First-principles data

Formula	Symmetry	Functional	Remark	Calculated band gap [eV]	experiment
K3NaAg2H6	P-3m1	DFT-HSE06	-	2.75	-
cuprite Cu2O	-	DFT-HSE06	-	2.03	band gap 2.2 eV (cuprite)
Rb3U4O12	R-3m	r2SCAN+U	-	1.52	-
C28H20CoN8O12	C2	DFT-HSE06	-	2.58	-
Ba2GeSe4	P21/m	GW (G0W0 from r2SCAN)	-	2.94	-
ScTi3Pd6	P21/m	DFT-r2SCAN	-	0.00	-
Pt3InGa2	P21/m	DFT-r2SCAN	-	0.00	-
aluminate sodalite Sr4Al6O12Se	-	DFT-r2SCAN	-	3.52	-
K3TlTh2Se6	C2/m	r2SCAN+rVV10	-	1.48	-
La6SbAs5	C2/m	DFT-HSE06	-	0.00	-
MoO(AsO4)	P4/n	DFT-HSE06	-	2.81	-
FrSr2AtO6	R3	DFT-HSE06	-	2.82	-
Li3CrO4	P212121	DFT-HSE06	-	2.41	-
CuMnCl4	P2/m	DFT-HSE06	-	0.98	-
KNaMn2F6	Cm	DFT-HSE06	-	5.03	-
Bi12O16F5	P-1	DFT-HSE06	-	1.09	-
SrBiO(AsO4)	P-1	DFT-HSE06	-	4.58	-
BaSnSb	P4/nmm	r2SCAN+rVV10	-	0.00	-
TaS5	P21/m	DFT-HSE06	-	0.00	-
Na2Ga2SeS2	C2/m	DFT-HSE06	-	2.62	-
Hf4CuZn3	P4/mmm	DFT-r2SCAN	-	0.00	-
CsCOF3	P21/c	DFT-r2SCAN	-	6.92	-
HAsTeO5	P21/c	DFT-HSE06	-	4.93	-
DyHoGeCl2	P3m1	DFT-HSE06	4f levels left out	0.36	-